Compound, Symmetry, System, Method, Result
TiTaAuC, R3m, 197Au Mössbauer spectrum, r²SCAN, quadrupole splitting (Au) -3.93 mm/s; field gradient Vzz (Au) -37.0 ×10²¹ V/m²; field gradient's asymmetry (Au) 0.00
tantalum nickel sulfide Ta₂Ni₃S₈, No. 55, "Mn replacing Ni, site 4g at 0.15 0.27 0, in the growth that favours it most", r²SCAN with HSE06 band edges, formation energy with Fermi level at valence band top (charge +1) -0.20 eV; formation energy with Fermi level at valence band top (charge 0) 0.35 eV
intermetallic Ir₄Zn₅, No. 139, -, r²SCAN, field gradient Vzz (Ir) 6.76 ×10²¹ V/m²; field gradient's asymmetry (Ir) 0.24; quadrupole coupling size (Ir) 133 MHz; highest NQR line (Ir) 67.3 MHz
Li2Ba2Cd, Immm, -, r²SCAN, field gradient's asymmetry (Li) 0.88; quadrupole coupling size (Li) 0.102 MHz; highest NQR line (Li) 0.057 MHz
MgCr4S8, R3m, -, r²SCAN with spin–orbit coupling, magnetic anisotropy constant -0.030 MJ/m³; magnetic anisotropy energy -0.011 meV per magnetic atom
"InGaSb₂(001) [zincblende (100)]/AlSb(100), coincidence cell 2", -, -, r²SCAN+rVV10, work of separation 1.85 J/m²
calcium phosphide Ca₅P₃, No. 140, -, r²SCAN+rVV10, net magnetic moment 0.00 μB/atom
Ta₄CN₃, No. 221, -, r²SCAN, colour CIELAB (a*) -3
intermetallic Ba₄SrAu, No. 11, -, r²SCAN, quadrupole coupling size (Au) 188 MHz; highest NQR line (Au) 101 MHz
intermetallic ScNiIrZn, No. 47, -, r²SCAN, field gradient Vzz (Ir) -19.7 ×10²¹ V/m²; field gradient's asymmetry (Ir) 0.30; quadrupole coupling size (Ir) 388 MHz; highest NQR line (Ir) 197 MHz
lanthanum manganese palladium silicide LaMnPdSi₂, No. 119, -, r²SCAN with spin–orbit coupling, "orbital moments (spins along c, La) -0.002 μB; orbital moments (spins along c, Mn) 0.006 μB; orbital moments (spins along a, La) -0.001 μB; orbital moments (spins along a, Mn) 0.012 μB"
C₁₆H₁₂F₃NO₃, No. 2, -, r²SCAN+rVV10 shifted to the HSE06 gap, Abbe number 5.0